First-principles data

crystal; symmetry; system; theory; result; experiment
nickel; Im3̄m; -; PBE; "ρ 8.877 g/cm³; average nearest-neighbor distance ⟨dNN⟩ 2.425 Å; a 2.800 Å; average nearest-neighbor distance at the 8-coordinate Ni site 2.425 Å"; "Ni (bcc, Im-3m): a = 2.82 Å (film, for GaAs(001), epitaxial on GaAs(001), grown at 170 K); Ni (cubic, Fm-3m): density = 8.9 g/cm³ (293 K)"
Zn₄SiS₆; Cc; -; PBEsol; "ρ 3.788 g/cm³; average nearest-neighbor distance ⟨dNN⟩ 2.238 Å; a 11.57 Å; unit-cell edge length b 6.706 Å; unit-cell edge length c 11.55 Å; conventional unit cell angle β 109.5 °"; -
Ti₂Mo₃Co₃; Amm2; -; PBE; "ρ 8.344 g/cm³; average nearest-neighbor distance ⟨dNN⟩ 2.539 Å; a 4.317 Å; unit-cell edge length b 5.139 Å; unit-cell edge length c 10.05 Å; average nearest-neighbor distance at the 12-coordinate Ti site 2.729 Å"; -
LiYHf₂O₆; P4/mmm; -; PBE; "ρ 6.809 g/cm³; average nearest-neighbor distance ⟨dNN⟩ 2.188 Å; a 4.033 Å; unit-cell edge length c 8.226 Å; average nearest-neighbor distance at the 12-coordinate Li site 3.029 Å"; -
CuBiCl₄; C2/m; -; PBE+D3(BJ); "ρ 4.547 g/cm³; average nearest-neighbor distance ⟨dNN⟩ 2.623 Å; a 11.90 Å; unit-cell edge length b 3.826 Å; unit-cell edge length c 6.695 Å; conventional unit cell angle β 96.77 °"; -
LaTiNO2; I212121; -; PBEsol; "ρ 6.383 g/cm³; average nearest-neighbor distance ⟨dNN⟩ 2.069 Å; a 5.582 Å; unit-cell edge length b 5.610 Å; unit-cell edge length c 7.735 Å; shortest distance between titanium and a neighbouring atom 1.927 Å"; -
LuAP; Cm; -; PBE; "ρ 6.920 g/cm³; average nearest-neighbor distance ⟨dNN⟩ 1.929 Å; a 11.60 Å; unit-cell edge length b 3.177 Å; unit-cell edge length c 7.372 Å; conventional unit cell angle β 118.0 °"; LuAlO3 (perovskite, Pnma): density = 8.34 g/cm³ (single crystal)
Au₂CdGeO₄; P3̄m1; -; PBE+D3(BJ); "ρ 9.825 g/cm³; average nearest-neighbor distance ⟨dNN⟩ 2.193 Å; a 2.981 Å; unit-cell edge length c 14.12 Å"; -
AgLi₇O₄; Cm; -; PBEsol; "ρ 3.327 g/cm³; average nearest-neighbor distance ⟨dNN⟩ 1.952 Å; a 11.97 Å; unit-cell edge length b 3.248 Å; unit-cell edge length c 5.741 Å; conventional unit cell angle β 99.73 °"; -
B20 RuGe; P213; -; PBEsol; "ρ 10.23 g/cm³; average nearest-neighbor distance ⟨dNN⟩ 2.447 Å; a 4.831 Å; average nearest-neighbor distance at the 13-coordinate Ru site 2.764 Å"; a = 4.846 Å (FeSi type, x-ray diffraction)
Ga₂Al₄NAs₅; P3m1; -; PBEsol; "ρ 4.271 g/cm³; average nearest-neighbor distance ⟨dNN⟩ 2.307 Å; a 3.874 Å; unit-cell edge length c 19.02 Å; average nearest-neighbor distance at the 4-coordinate N site 2.170 Å"; -
Na₂Mn₂PAs; P4mm; AFM stacking of FM (110) layers; PBEsol; "ρ 4.196 g/cm³; average nearest-neighbor distance ⟨dNN⟩ 2.537 Å"; -
PbZnSSe; P6̄m2; -; rev-vdW-DF2; "ρ 5.423 g/cm³; average nearest-neighbor distance ⟨dNN⟩ 2.535 Å; a 3.927 Å; unit-cell edge length c 17.59 Å; average nearest-neighbor distance at the 3-coordinate Pb site 2.791 Å"; -
zinc-blende gallium(III) arsenide; -; uniaxial strain ∥ [110]: +3%; PBE; "ρ 4.975 g/cm³; average nearest-neighbor distance ⟨dNN⟩ 2.490 Å; shortest As–neighbor distance in the first coordination shell 2.490 Å; d_max from As to its first coordination shell 2.517 Å; average lateral strain -0.620 %"; unstrained GaAs (cubic, F-43m): density = 5.32 g/cm³ (298 K)
ordered Cd₀.₅Mg₀.₅Cl₂; C2/m; -; PBE+D3(BJ); "ρ 3.248 g/cm³; average nearest-neighbor distance ⟨dNN⟩ 2.542 Å; a 11.93 Å; unit-cell edge length b 3.730 Å; unit-cell edge length c 6.510 Å; conventional unit cell angle β 100.5 °"; -
Ca₂Ga₂O₅; Ima2; -; PBE; "ρ 4.422 g/cm³; average nearest-neighbor distance ⟨dNN⟩ 1.992 Å; a 14.69 Å; unit-cell edge length b 5.644 Å; unit-cell edge length c 5.428 Å; mean first-shell distance ⟨R⟩ for the Ga site 1.966 Å"; -
HfVS₄; Pc; -; PBEsol; "ρ 5.662 g/cm³; average nearest-neighbor distance ⟨dNN⟩ 2.396 Å; a 5.854 Å; unit-cell edge length b 6.109 Å; unit-cell edge length c 5.867 Å; conventional unit cell angle β 90.64 °"; -
Sc2InAlO6; R3; R3 order with 77% unlike pairs; PBE; "ρ 4.776 g/cm³; average nearest-neighbor distance ⟨dNN⟩ 1.997 Å; a 5.278 Å; unit-cell edge length c 28.34 Å"; -
La₃Tl; Pm3̄m; ε_biax = -2.4% in the (001) plane; r2SCAN; "ρ 8.104 g/cm³; average nearest-neighbor distance ⟨dNN⟩ 3.498 Å; shortest Tl–neighbor distance in the first coordination shell 3.498 Å; d_max from Tl to its first coordination shell 3.588 Å; lattice strain perpendicular to the (001) planes 2.579 %"; -
Zn₃HgSTe₃; P3m1; -; PBEsol; "ρ 6.176 g/cm³; average nearest-neighbor distance ⟨dNN⟩ 2.546 Å; a 4.240 Å; unit-cell edge length c 14.02 Å; average nearest-neighbor distance at the 4-coordinate Zn site 2.567 Å"; -
CdPbO₂; P4/nmm; -; r2SCAN+rVV10; "ρ 8.727 g/cm³; average nearest-neighbor distance ⟨dNN⟩ 2.258 Å; a 4.113 Å; average nearest-neighbor distance at the 4-coordinate Pb site 2.359 Å"; -
AuAs₃; P4/mmm; -; PBEsol; "ρ 8.941 g/cm³; average nearest-neighbor distance ⟨dNN⟩ 2.630 Å; a 2.712 Å; unit-cell edge length c 10.65 Å; mean first-shell distance ⟨R⟩ for the As site 2.687 Å"; -
Co₇Ir₃; P3m1; -; PBE; "ρ 13.34 g/cm³; average nearest-neighbor distance ⟨dNN⟩ 2.518 Å; a 2.630 Å; unit-cell edge length c 20.56 Å; average nearest-neighbor distance at the 12-coordinate Ir site 2.625 Å"; -
Al₄O₃; P2₁/m; -; PBE+D3(BJ); "ρ 3.041 g/cm³; average nearest-neighbor distance ⟨dNN⟩ 1.929 Å; a 6.735 Å; unit-cell edge length b 2.832 Å; unit-cell edge length c 9.063 Å; conventional unit cell angle β 99.90 °"; -
B1 silver(I) chloride; -; ε_biax = -1% in the (001) plane; LDA; "ρ 6.240 g/cm³; average nearest-neighbor distance ⟨dNN⟩ 2.652 Å; shortest Ag–neighbor distance in the first coordination shell 2.652 Å; d_max from Ag to its first coordination shell 2.710 Å; lattice strain perpendicular to the (001) planes 1.156 %"; unstrained AgCl (cerargyrite, Fm-3m): density = 5.56 g/cm³ (given as specific gravity)
TiNbC2; Fd-3m; -; r2SCAN; "ρ 6.380 g/cm³; average nearest-neighbor distance ⟨dNN⟩ 2.198 Å; a 8.821 Å"; -
zinc-blende AlAs; F-43m; -3% biaxial strain in the (110) plane; PBEsol; "ρ 3.840 g/cm³; average nearest-neighbor distance ⟨dNN⟩ 2.415 Å; shortest Al–neighbor distance in the first coordination shell 2.415 Å; d_max from Al to its first coordination shell 2.444 Å; lattice strain perpendicular to the (110) planes 2.178 %"; unstrained AlAs (zincblende, F-43m): density = 3.717 g/cm³ (300 K)
Ga₂CGe; P6₃/mmc; -; PBE; "ρ 6.328 g/cm³; average nearest-neighbor distance ⟨dNN⟩ 2.333 Å; a 3.210 Å; unit-cell edge length c 13.18 Å; average nearest-neighbor distance at the 3-coordinate Ga site 2.152 Å"; -
RuCoCu2; Fm-3m; -; PBE; "ρ 9.568 g/cm³; average nearest-neighbor distance ⟨dNN⟩ 2.529 Å; a 5.841 Å; average nearest-neighbor distance at the 8-coordinate Cu site 2.529 Å"; -
Ga₂AlNAs₂; Cm; -; r2SCAN; "ρ 5.010 g/cm³; average nearest-neighbor distance ⟨dNN⟩ 2.112 Å; a 12.37 Å; unit-cell edge length b 3.744 Å; unit-cell edge length c 5.200 Å; conventional unit cell angle β 114.6 °"; -
ordered NbS₁.₅Te₀.₅; Pmn2₁; -; PBE+D3(BJ); "ρ 5.506 g/cm³; average nearest-neighbor distance ⟨dNN⟩ 2.513 Å; a 3.284 Å; unit-cell edge length b 5.894 Å; unit-cell edge length c 12.76 Å; average nearest-neighbor distance at the 6-coordinate Nb site 2.557 Å"; -
Cu2Co2N; P4/mmm; -; PBE; "ρ 7.869 g/cm³; average nearest-neighbor distance ⟨dNN⟩ 2.039 Å; a 3.855 Å; unit-cell edge length c 3.677 Å; mean first-shell distance ⟨R⟩ for the Co site 2.499 Å"; -